Calculated properties

Q: What does r2SCAN+U give for AlWO4 (space group P21/c)?
A: The average vibrational frequency of the aluminum atoms is 388 cm⁻¹, the average vibrational frequency of the tungsten atoms is 187 cm⁻¹ and the average vibrational frequency of the oxygen atoms is 496 cm⁻¹.

Q: What does r2SCAN meta-GGA give for YAu2Si2 (space group I4/mmm)?
A: The average vibrational frequency of the yttrium atoms is 114 cm⁻¹, the average vibrational frequency of the gold atoms is 75 cm⁻¹ and the average vibrational frequency of the silicon atoms is 290 cm⁻¹.